Simulation summary

Ti<sub>2</sub>NbCN<sub>2</sub>(001) slab (space group I4/mmm), slab thickness = 12.8 Å; HSE12; calculated band gap E<sub>g</sub> 0.00 eV
intermetallic Ta<sub>8</sub>W (space group I4/mmm); PBEsol; DOS near E<sub>F</sub> (about ±0.2 eV) 1.185 states/eV per atom; G<sub>Hill</sub> 79.03 GPa; E<sub>VRH</sub> 211.6 GPa; c<sub>11</sub> 319.8 GPa; c<sub>12</sub> 170.3 GPa; c<sub>13</sub> 164.8 GPa